Relaxed structures from a DFT study of Ti on B's site at the coherent twin boundary on (111) in BAs (F-43m); a rotation twin

They can include metastable forms, forms that only their symmetry keeps from distorting, and reference structures, such as a clean host or a free molecule. Many lattices were held, and may come from another functional. Learned potentials proposed many of the starting structures, and made any amorphous part.

A periodic cell with the fault and a point defect at one site (144 As, 143 B and 1 Ti atoms, charge +1), relaxed in r2SCAN:
288
Lattice="10.1538 -5.8623 0 0 11.7246 0 0 0 33.2042" pbc="T T T"
Ti 0.001 -0.001 0.01
As 5.075 -2.93 2.062
As 8.453 -2.924 2.07
As 3.397 0.004 2.07
As 6.771 0 2.066
As 1.703 2.938 2.07
As 5.081 2.933 2.062
As 8.461 2.92 2.07
As 0.001 5.858 2.062
As 3.386 5.862 2.066
As 6.76 5.866 2.07
As 1.695 8.781 2.07
As 0.002 0 2.377
B 6.766 -3.906 2.76
B 1.743 -1.005 2.817
B 5.083 -0.979 2.762
B 8.462 -0.973 2.761
B 0.001 2.01 2.817
B 3.391 1.957 2.76
B 6.768 1.951 2.761
B 1.695 4.889 2.761
B 5.075 4.884 2.761
B 8.415 4.857 2.817
B 0.002 7.81 2.759
B 3.39 7.813 2.762
As 6.768 -3.908 4.834
As 5.082 -0.979 4.837
As 8.463 -0.974 4.837
As 3.388 1.955 4.834
As 6.767 1.951 4.837
As 1.694 4.889 4.837
As 5.075 4.883 4.837
As 0.001 7.814 4.834
As 3.389 7.814 4.837
As 1.72 -0.993 4.879
As 0.001 1.984 4.879
As 8.436 4.87 4.879
B 8.458 -4.883 5.531
B 3.406 -1.966 5.549
B 6.773 -1.954 5.525
B 1.699 0.98 5.531
B 5.078 0.974 5.524
B 8.461 0.978 5.524
B 0.002 3.93 5.548
B 3.384 3.909 5.524
B 6.751 3.896 5.548
B 1.695 6.841 5.524
B 5.079 6.836 5.525
B 0.001 9.764 5.531
As 8.461 -4.885 7.601
As 3.395 -1.96 7.61
As 6.772 -1.955 7.596
As 1.696 0.978 7.601
As 5.078 0.975 7.596
As 8.462 0.977 7.595
As 0.002 3.917 7.61
As 3.385 3.907 7.596
As 6.762 3.902 7.609
As 1.694 6.839 7.596
As 5.079 6.838 7.596
As 0.001 9.767 7.601
B 5.085 -2.935 8.292
B 8.463 -2.929 8.288
B 0.002 -0.001 8.284
B 3.389 -0.002 8.288
B 6.771 -0.001 8.284
B 1.694 2.933 8.288
B 5.073 2.927 8.292
B 8.461 2.929 8.288
B 0.002 5.868 8.292
B 3.386 5.862 8.284
B 6.769 5.86 8.288
B 1.696 8.791 8.288
As 5.082 -2.934 10.381
As 8.463 -2.931 10.379
As 0.002 -0.001 10.377
As 3.388 -0.001 10.379
As 6.772 -0.001 10.376
As 1.695 2.931 10.379
As 5.077 2.928 10.381
As 8.463 2.93 10.379
As 0.002 5.864 10.38
As 3.387 5.861 10.376
As 6.77 5.861 10.379
As 1.695 8.792 10.379
B 8.463 -4.886 11.069
B 3.388 -1.956 11.07
B 6.772 -1.955 11.071
B 1.694 0.976 11.069
B 5.079 0.975 11.071
B 8.463 0.976 11.071
B 0.002 3.908 11.07
B 3.386 3.908 11.071
B 6.77 3.906 11.07
B 1.695 6.839 11.071
B 5.079 6.837 11.071
B 0.002 9.769 11.069
As 8.464 -4.886 13.136
As 3.387 -1.955 13.137
As 6.772 -1.954 13.137
As 1.694 0.976 13.136
As 5.079 0.976 13.137
As 8.463 0.976 13.137
As 0.002 3.908 13.136
As 3.387 3.908 13.137
As 6.771 3.907 13.136
As 1.695 6.839 13.137
As 5.079 6.838 13.137
As 0.002 9.77 13.135
B 6.771 -3.909 13.823
B 1.694 -0.978 13.822
B 5.079 -0.978 13.824
B 8.464 -0.978 13.824
B 0.002 1.953 13.822
B 3.386 1.953 13.823
B 6.771 1.953 13.823
B 1.694 4.884 13.823
B 5.079 4.884 13.824
B 8.463 4.884 13.822
B 0.002 7.816 13.823
B 3.387 7.816 13.824
As 6.771 -3.909 15.892
As 1.694 -0.977 15.892
As 5.079 -0.978 15.893
As 8.464 -0.978 15.893
As 0.002 1.953 15.892
As 3.387 1.954 15.892
As 6.771 1.954 15.892
As 1.694 4.885 15.892
As 5.079 4.885 15.893
As 8.464 4.885 15.892
As 0.002 7.816 15.892
As 3.387 7.816 15.893
B 5.079 -2.932 16.58
B 8.463 -2.932 16.58
B 0.002 -0.001 16.579
B 3.386 -0.001 16.58
B 6.771 -0.001 16.58
B 1.694 2.93 16.579
B 5.079 2.931 16.58
B 8.463 2.931 16.579
B 0.002 5.862 16.58
B 3.386 5.862 16.58
B 6.771 5.862 16.58
B 1.694 8.793 16.58
As 5.078 -2.931 18.649
As 8.463 -2.932 18.649
As 0.002 0 18.649
As 3.386 0 18.649
As 6.771 0 18.649
As 1.694 2.931 18.649
As 5.079 2.931 18.649
As 8.463 2.931 18.649
As 0.002 5.862 18.649
As 3.386 5.862 18.649
As 6.771 5.862 18.649
As 1.694 8.794 18.649
B 8.463 -4.886 19.337
B 3.386 -1.954 19.337
B 6.771 -1.954 19.336
B 1.694 0.977 19.337
B 5.078 0.977 19.336
B 8.463 0.977 19.336
B 0.001 3.908 19.337
B 3.386 3.908 19.336
B 6.771 3.908 19.337
B 1.693 6.839 19.336
B 5.078 6.839 19.336
B 0.001 9.77 19.337
As 8.463 -4.885 21.406
As 3.386 -1.954 21.406
As 6.77 -1.954 21.405
As 1.694 0.977 21.406
As 5.078 0.977 21.405
As 8.463 0.977 21.405
As 0.001 3.908 21.406
As 3.386 3.908 21.405
As 6.771 3.908 21.406
As 1.694 6.839 21.405
As 5.078 6.84 21.405
As 0.001 9.77 21.406
B 6.77 -3.908 22.094
B 1.693 -0.977 22.094
B 5.078 -0.976 22.092
B 8.462 -0.977 22.092
B 0.001 1.954 22.094
B 3.386 1.954 22.093
B 6.771 1.953 22.092
B 1.694 4.885 22.092
B 5.078 4.886 22.092
B 8.463 4.885 22.094
B 0.001 7.816 22.094
B 3.385 7.816 22.092
As 6.769 -3.907 24.162
As 1.693 -0.977 24.163
As 5.079 -0.975 24.159
As 8.462 -0.978 24.159
As 0.001 1.954 24.163
As 3.388 1.955 24.161
As 6.772 1.953 24.159
As 1.695 4.884 24.159
As 5.078 4.887 24.159
As 8.463 4.886 24.163
As 0.002 7.815 24.161
As 3.385 7.816 24.16
B 5.074 -2.928 24.846
B 5.082 2.934 24.846
B 0.001 5.857 24.846
B 8.462 -2.93 24.851
B 0.001 0 24.855
B 3.387 0 24.85
B 6.771 0 24.853
B 1.694 2.932 24.85
B 8.463 2.93 24.85
B 3.386 5.862 24.854
B 6.769 5.863 24.851
B 1.694 8.793 24.85
As 5.068 -2.925 26.934
As 8.459 -2.929 26.941
As 0.001 0 26.948
As 3.389 0.002 26.941
As 6.771 0 26.947
As 1.697 2.933 26.941
As 5.088 2.937 26.934
As 8.463 2.928 26.941
As 0.001 5.851 26.934
As 3.386 5.863 26.947
As 6.767 5.864 26.941
As 1.693 8.79 26.941
B 6.756 -3.9 27.618
B 1.696 -0.978 27.638
B 5.078 -0.975 27.642
B 8.462 -0.978 27.642
B 0.001 1.958 27.638
B 3.4 1.963 27.618
B 6.773 1.954 27.642
B 1.695 4.884 27.642
B 5.079 4.887 27.642
B 8.46 4.884 27.638
B 0.001 7.8 27.618
B 3.384 7.817 27.642
As 6.743 -3.892 29.673
As 1.703 -0.982 29.704
As 5.078 -0.974 29.712
As 8.461 -0.979 29.712
As 0.001 1.965 29.704
As 3.413 1.97 29.673
As 6.774 1.953 29.712
As 1.696 4.883 29.712
As 5.079 4.888 29.712
As 8.453 4.88 29.704
As 0.001 7.785 29.673
As 3.383 7.816 29.712
B 8.432 -4.867 30.338
B 1.724 0.995 30.339
B 0.002 9.735 30.338
B 3.39 -1.956 30.409
B 6.767 -1.95 30.408
B 5.084 0.978 30.408
B 8.462 0.972 30.408
B 0.002 3.913 30.409
B 3.39 3.912 30.408
B 6.767 3.906 30.409
B 1.696 6.834 30.408
B 5.073 6.841 30.408
As 8.231 -4.751 32.385
As 1.926 1.111 32.385
As 0.002 9.502 32.385
As 3.393 -1.958 32.483
As 6.745 -1.924 32.488
As 8.45 0.94 32.488
As 5.117 0.984 32.488
As 0.001 3.916 32.483
As 3.412 3.938 32.488
As 6.764 3.905 32.483
As 1.707 6.802 32.488
As 5.04 6.847 32.488
B 5.077 -2.93 33.19
B 8.435 -2.867 33.194
B 3.455 -0.007 33.194
B 6.77 0 33.194
B 5.08 2.932 33.19
B 8.422 2.875 33.194
B 1.722 2.995 33.194
B 0.001 5.86 33.19
B 3.386 5.862 33.194
B 6.702 5.855 33.194
B 1.736 8.737 33.194
